Calculated properties

We ran DFT (r2SCAN) on Sr<sub>2</sub>RhGe (strontium rhodium germanide) (R3m, #160) and found that its electrical resistivity due to phonon scattering at 300 K in the direction of highest conductivity, calculated with r²SCAN is 26.12 uOhm cm, its resistivity anisotropy ρ<sub>max</sub>/ρ<sub>min</sub> (r2SCAN) is 4.37, its phonon contribution to the resistivity at 77 K (Ziman formula, r2SCAN meta-GGA) is 7.22 uOhm cm, its temperature coefficient of the phonon-limited resistivity at 300 K in r2SCAN is 0.346 % per K, its τ<sub>Drude</sub> (300 K, r2SCAN) is 8.3 fs and its ħω_p (r²SCAN) is 4.09 eV.
We ran DFT (r2SCAN) on Zr<sub>3</sub>TaC<sub>2</sub>N<sub>2</sub> (R-3m, #166) and found that its electrical resistivity due to phonon scattering at 300 K in the direction of highest conductivity, calculated with r²SCAN is 18.43 uOhm cm.
When La2CuGa (Amm2) is calculated with DFT (r2SCAN), the electrical resistivity due to phonon scattering at 300 K in the direction of highest conductivity, calculated with r²SCAN is 74.58 uOhm cm, the resistivity anisotropy ρ<sub>max</sub>/ρ<sub>min</sub> (r2SCAN) is 1.34, the phonon contribution to the resistivity at 77 K (Ziman formula, r2SCAN meta-GGA) is 17.97 uOhm cm, the temperature coefficient of the phonon-limited resistivity at 300 K in r2SCAN is 0.342 % per K, the τ<sub>Drude</sub> (300 K, r2SCAN) is 8.6 fs and the ħω_p (r²SCAN) is 2.63 eV.
When the Li-Cu-Ga compound Li<sub>2</sub>Cu<sub>7</sub>Ga<sub>3</sub> (I4/mmm, #139) is calculated with DFT (r2SCAN), the electrical resistivity due to phonon scattering at 300 K in the direction of highest conductivity, calculated with r²SCAN is 6.43 uOhm cm.
We ran DFT (r2SCAN) on ScHf<sub>2</sub>N<sub>3</sub> (scandium hafnium nitride) (C2/m, #12) and found that its electrical resistivity due to phonon scattering at 300 K in the direction of highest conductivity, calculated with r²SCAN is 13.37 uOhm cm, its resistivity anisotropy ρ<sub>max</sub>/ρ<sub>min</sub> (r2SCAN) is 1.10, its phonon contribution to the resistivity at 77 K (Ziman formula, r2SCAN meta-GGA) is 1.32 uOhm cm, its temperature coefficient of the phonon-limited resistivity at 300 K in r2SCAN is 0.446 % per K, its τ<sub>Drude</sub> (300 K, r2SCAN) is 7.2 fs and its ħω_p (r²SCAN) is 6.97 eV.
We ran DFT (r2SCAN) on Zr<sub>4</sub>CuGe (zirconium copper germanide) (I422, #97) and found that its electrical resistivity due to phonon scattering at 300 K in the direction of highest conductivity, calculated with r²SCAN is 65.99 uOhm cm.
When YSc2O4 (Cmcm) is calculated with DFT (r2SCAN), the electrical resistivity due to phonon scattering at 300 K in the direction of highest conductivity, calculated with r²SCAN is 25.93 uOhm cm.
We ran DFT (r2SCAN) on Ti<sub>2</sub>AlC MAX phase (P6<sub>3</sub>/mmc, #194) and found that its electrical resistivity due to phonon scattering at 300 K in the direction of highest conductivity, calculated with r²SCAN is 8.37 uOhm cm.
We ran DFT (r2SCAN) on the Sc-Pd-Cu compound Sc<sub>4</sub>Pd<sub>3</sub>Cu (P4/mmm, #123) and found that its electrical resistivity due to phonon scattering at 300 K in the direction of highest conductivity, calculated with r²SCAN is 13.00 uOhm cm, its resistivity anisotropy ρ<sub>max</sub>/ρ<sub>min</sub> (r2SCAN) is 2.48, its phonon contribution to the resistivity at 77 K (Ziman formula, r2SCAN meta-GGA) is 3.24 uOhm cm, its temperature coefficient of the phonon-limited resistivity at 300 K in r2SCAN is 0.349 % per K, its τ<sub>Drude</sub> (300 K, r2SCAN) is 10.5 fs and its ħω_p (r²SCAN) is 5.35 eV.
We ran DFT (r2SCAN) on YHg (Pm-3m) and found that its electrical resistivity due to phonon scattering at 300 K in the direction of highest conductivity, calculated with r²SCAN is 32.14 uOhm cm, its resistivity anisotropy ρ<sub>max</sub>/ρ<sub>min</sub> (r2SCAN) is 1.00, its phonon contribution to the resistivity at 77 K (Ziman formula, r2SCAN meta-GGA) is 7.14 uOhm cm, its temperature coefficient of the phonon-limited resistivity at 300 K in r2SCAN is 0.341 % per K, its τ<sub>Drude</sub> (300 K, r2SCAN) is 6.4 fs and its ħω_p (r²SCAN) is 4.87 eV.
We ran DFT (r2SCAN) on LaNiIn4 (Cmcm) and found that its electrical resistivity due to phonon scattering at 300 K in the direction of highest conductivity, calculated with r²SCAN is 16.98 uOhm cm.
When SmAg2Zn3 (P6/mmm, #191) is calculated with DFT (r2SCAN), the electrical resistivity due to phonon scattering at 300 K in the direction of highest conductivity, calculated with r²SCAN is 18.29 uOhm cm.
When the Zr-Cu-Bi compound Zr<sub>6</sub>CuBi<sub>2</sub> (P-62m, #189) is calculated with DFT (r2SCAN), the electrical resistivity due to phonon scattering at 300 K in the direction of highest conductivity, calculated with r²SCAN is 28.19 uOhm cm, the resistivity anisotropy ρ<sub>max</sub>/ρ<sub>min</sub> (r2SCAN) is 4.95, the phonon contribution to the resistivity at 77 K (Ziman formula, r2SCAN meta-GGA) is 10.10 uOhm cm, the temperature coefficient of resistivity (TCR) due to electron-phonon scattering at 300 K is 0.357 % per K, the τ<sub>Drude</sub> (300 K, r2SCAN) is 10.5 fs and the ħω_p (r²SCAN) is 2.78 eV.
When GaHf<sub>4</sub>N<sub>3</sub> (gallium hafnium nitride) (P6<sub>3</sub>/mmc, #194) is calculated with DFT (r2SCAN), the electrical resistivity due to phonon scattering at 300 K in the direction of highest conductivity, calculated with r²SCAN is 34.43 uOhm cm.
When ScHf<sub>3</sub>N<sub>4</sub> (scandium hafnium nitride) (Pm-3m, #221) is calculated with DFT (r2SCAN), the electrical resistivity due to phonon scattering at 300 K in the direction of highest conductivity, calculated with r²SCAN is 12.18 uOhm cm, the resistivity anisotropy ρ<sub>max</sub>/ρ<sub>min</sub> (r2SCAN) is 1.00, the phonon contribution to the resistivity at 77 K (Ziman formula, r2SCAN meta-GGA) is 1.35 uOhm cm, the temperature coefficient of the phonon-limited resistivity at 300 K in r2SCAN is 0.430 % per K, the τ<sub>Drude</sub> (300 K, r2SCAN) is 6.1 fs and the ħω_p (r²SCAN) is 8.09 eV.
We ran DFT (r2SCAN) on Sr<sub>2</sub>CuGeSi<sub>2</sub> (Fmmm, #69) and found that its electrical resistivity due to phonon scattering at 300 K in the direction of highest conductivity, calculated with r²SCAN is 32.18 uOhm cm.
When YAlGe (yttrium aluminum germanide) (Cmcm, #63) is calculated with DFT (r2SCAN), the electrical resistivity due to phonon scattering at 300 K in the direction of highest conductivity, calculated with r²SCAN is 14.11 uOhm cm, the resistivity anisotropy ρ<sub>max</sub>/ρ<sub>min</sub> (r2SCAN) is 2.00, the phonon contribution to the resistivity at 77 K (Ziman formula, r2SCAN meta-GGA) is 2.45 uOhm cm, the temperature coefficient of the phonon-limited resistivity at 300 K in r2SCAN is 0.371 % per K, the τ<sub>Drude</sub> (300 K, r2SCAN) is 15.2 fs and the ħω_p (r²SCAN) is 4.19 eV.
When Ti<sub>3</sub>B<sub>3</sub>N (Cmcm, #63) is calculated with DFT (r2SCAN), the electrical resistivity due to phonon scattering at 300 K in the direction of highest conductivity, calculated with r²SCAN is 31.83 uOhm cm.
When antiperovskite Sc<sub>3</sub>InN (Pm-3m, #221) is calculated with DFT (r2SCAN), the electrical resistivity due to phonon scattering at 300 K in the direction of highest conductivity, calculated with r²SCAN is 21.46 uOhm cm.
We ran DFT (r2SCAN) on LaThN<sub>2</sub> (lanthanum thorium nitride) (R-3m, #166) and found that its electrical resistivity due to phonon scattering at 300 K in the direction of highest conductivity, calculated with r²SCAN is 23.25 uOhm cm.
When PrRe2Si2 (Imma) is calculated with DFT (r2SCAN), the electrical resistivity due to phonon scattering at 300 K in the direction of highest conductivity, calculated with r²SCAN is 27.21 uOhm cm.
We ran DFT (r2SCAN) on ordered W<sub>0.625</sub>Mo<sub>0.375</sub> (P4/mmm, #123) and found that its electrical resistivity due to phonon scattering at 300 K in the direction of highest conductivity, calculated with r²SCAN is 5.65 uOhm cm.
We ran DFT (r2SCAN) on Hf<sub>3</sub>ZnO (hafnium zinc oxide) (Cmcm, #63) and found that its electrical resistivity due to phonon scattering at 300 K in the direction of highest conductivity, calculated with r²SCAN is 24.44 uOhm cm, its resistivity anisotropy ρ<sub>max</sub>/ρ<sub>min</sub> (r2SCAN) is 4.79, its phonon contribution to the resistivity at 77 K (Ziman formula, r2SCAN meta-GGA) is 8.20 uOhm cm, its temperature coefficient of the phonon-limited resistivity at 300 K in r2SCAN is 0.360 % per K, its τ<sub>Drude</sub> (300 K, r2SCAN) is 7.3 fs and its ħω_p (r²SCAN) is 3.81 eV.
We ran DFT (r2SCAN) on Zr6ZnTe2 (P-62m) and found that its electrical resistivity due to phonon scattering at 300 K in the direction of highest conductivity, calculated with r²SCAN is 57.10 uOhm cm, its resistivity anisotropy ρ<sub>max</sub>/ρ<sub>min</sub> (r2SCAN) is 1.92, its phonon contribution to the resistivity at 77 K (Ziman formula, r2SCAN meta-GGA) is 13.70 uOhm cm, its temperature coefficient of the phonon-limited resistivity at 300 K in r2SCAN is 0.358 % per K, its τ<sub>Drude</sub> (300 K, r2SCAN) is 14.4 fs and its ħω_p (r²SCAN) is 2.01 eV.
When ordered Hf<sub>0.5</sub>Zr<sub>0.5</sub>N (R-3m, #166) is calculated with DFT (r2SCAN), the electrical resistivity due to phonon scattering at 300 K in the direction of highest conductivity, calculated with r²SCAN is 17.49 uOhm cm, the resistivity anisotropy ρ<sub>max</sub>/ρ<sub>min</sub> (r2SCAN) is 1.22, the phonon contribution to the resistivity at 77 K (Ziman formula, r2SCAN meta-GGA) is 2.21 uOhm cm, the temperature coefficient of the phonon-limited resistivity at 300 K in r2SCAN is 0.410 % per K, the τ<sub>Drude</sub> (300 K, r2SCAN) is 4.2 fs and the ħω_p (r²SCAN) is 7.88 eV.
When Li4MgAu (P6/mmm) is calculated with DFT (r2SCAN), the electrical resistivity due to phonon scattering at 300 K in the direction of highest conductivity, calculated with r²SCAN is 13.14 uOhm cm, the resistivity anisotropy ρ<sub>max</sub>/ρ<sub>min</sub> (r2SCAN) is 1.33, the phonon contribution to the resistivity at 77 K (Ziman formula, r2SCAN meta-GGA) is 2.54 uOhm cm, the temperature coefficient of the phonon-limited resistivity at 300 K in r2SCAN is 0.370 % per K, the τ<sub>Drude</sub> (300 K, r2SCAN) is 7.7 fs and the ħω_p (r²SCAN) is 6.36 eV.
We ran DFT (r2SCAN) on NdMg5Sb4 (P-3m1) and found that its electrical resistivity due to phonon scattering at 300 K in the direction of highest conductivity, calculated with r²SCAN is 40.53 uOhm cm.
When Sc<sub>5</sub>CO<sub>5</sub> (C2/m, #12) is calculated with DFT (r2SCAN), the electrical resistivity due to phonon scattering at 300 K in the direction of highest conductivity, calculated with r²SCAN is 18.62 uOhm cm.
When Ni<sub>3</sub>PdSi<sub>4</sub> (nickel palladium silicide) (P2<sub>1</sub>/m, #11) is calculated with DFT (r2SCAN), the electrical resistivity due to phonon scattering at 300 K in the direction of highest conductivity, calculated with r²SCAN is 12.20 uOhm cm.
When Zr<sub>5</sub>Pb<sub>3</sub>Te (zirconium lead telluride) (P6<sub>3</sub>/mcm, #193) is calculated with DFT (r2SCAN), the electrical resistivity due to phonon scattering at 300 K in the direction of highest conductivity, calculated with r²SCAN is 44.04 uOhm cm.
When CsCl-type ScIr is calculated with DFT (r2SCAN), the electrical resistivity due to phonon scattering at 300 K in the direction of highest conductivity, calculated with r²SCAN is 3.20 uOhm cm.
We ran DFT (r2SCAN) on TlBa<sub>5</sub>I<sub>4</sub> (thallium barium iodide) (I4/m, #87) and found that its electrical resistivity due to phonon scattering at 300 K in the direction of highest conductivity, calculated with r²SCAN is 72.21 uOhm cm.